Calculated properties

| Formula | System | Theory | Remark | Result |
|---|---|---|---|---|
| F-43m SiGe with [Tl_Ge] = 1.5×10²¹ cm⁻³ (6.25% of Ge sites) | periodically doped ordered alloy, neutral impurities, r2SCAN cell parameters from before doping, excluding SOC | HSE06 on r2SCAN geometries | not checked against measurements | E$_c$(L) − E$_{CBM}$ in the undoped host 0.426 eV; doping-induced shift of the L valley relative to the conduction band edge 0.040 eV |
| SiGe (F-43m) with Sb on 3.12% of the Si sites (7.3×10²⁰ cm⁻³) | ordered alloy, periodic array of neutral dopants, at the undoped r2SCAN lattice, no spin-orbit coupling | r2SCAN meta-GGA | not checked against measurements | E$_c$(L) − E$_{CBM}$ in the undoped host 0.421 eV; doping-induced shift of the L valley relative to the conduction band edge 0.001 eV |
| tellurium-doped GaAs (F-43m) with a dopant concentration of 8.1×10²⁰ atoms/cm³ (3.7% of the arsenic replaced) | without spin-orbit coupling, periodic arrangement of neutral dopant atoms, undoped bulk r2SCAN cell dimensions | HSE06 on r2SCAN geometries | not checked against measurements | E$_c$(L) − E$_{CBM}$ in the undoped host 0.405 eV; doping-induced shift of the L valley relative to the conduction band edge -0.015 eV |
| SiGe (F-43m) with In on 3.7% of the Ge sites (8.7×10²⁰ cm⁻³) | ordered alloy, periodic array of neutral dopants, at the undoped r2SCAN lattice, no spin-orbit coupling | LAK on r2SCAN geometries | not checked against measurements | E$_c$(L) − E$_{CBM}$ in the undoped host 0.451 eV; doping-induced shift of the L valley relative to the conduction band edge 0.001 eV |
| F-43m GaAs with [Si_Ga] = 1.4×10²¹ cm⁻³ (6.25% of Ga sites) | without spin-orbit coupling, periodic arrangement of neutral dopant atoms, undoped bulk r2SCAN cell dimensions | HSE06 on r2SCAN geometries | not checked against measurements | E$_c$(L) − E$_{CBM}$ in the undoped host 0.414 eV; doping-induced shift of the L valley relative to the conduction band edge 0.013 eV |
| F-43m SiGe with [P_Si] = 1.5×10²¹ cm⁻³ (6.25% of Si sites) | periodically doped ordered alloy, neutral impurities, r2SCAN cell parameters from before doping, excluding SOC | HSE06 on r2SCAN geometries | not checked against measurements | E$_c$(L) − E$_{CBM}$ in the undoped host 0.426 eV; doping-induced shift of the L valley relative to the conduction band edge -0.024 eV |
| nitrogen-doped SiGe (F-43m) with a dopant concentration of 8.7×10²⁰ atoms/cm³ (3.7% of the germanium replaced) | ordered alloy, periodic dopants (q = 0, site sym. 3m), undoped r2SCAN cell, w/o SOC | TASK on r2SCAN geometries | not checked against measurements; another form is close in energy, and other methods may prefer it | E$_c$(L) − E$_{CBM}$ in the undoped host 0.541 eV |
| silicon-doped GaAs (F-43m) with a dopant concentration of 3.4×10²⁰ atoms/cm³ (1.56% of the gallium replaced) | without spin-orbit coupling, periodic arrangement of neutral dopant atoms, undoped bulk r2SCAN cell dimensions | TASK on r2SCAN geometries | not checked against measurements | E$_c$(L) − E$_{CBM}$ in the undoped host 0.338 eV; doping-induced shift of the L valley relative to the conduction band edge -0.003 eV |